First-principles data

amorphous Ta2O5 with 4.7 OH per nm², reaction Hf(OtBu)4 → Hf(OtBu)3* + OtBu* (Hf(OtBu)4 = tetrakis(tert-butoxo)hafnium), 1.27 nm² cell, gas at 10 Pa by transition-state theory on HSE06-D3(BJ)//r2SCAN+rVV10 (remark: r2SCAN+rVV10 missed its lab check on sticking probabilities; crowded by its periodic images; one patch of a glass that a learned potential made; the product can fall back, so it assumes a further step that takes 1 s; the slab has a lower form; with estimated vibrations) => log10(net TOF / s⁻¹) at 150 °C, without competing reactions -6.2, log10(net TOF / s⁻¹) at 250 °C, without competing reactions -5.5, log10(net TOF / s⁻¹) at 350 °C, without competing reactions -5.0, log10(net TOF / s⁻¹) at 450 °C, without competing reactions -6.0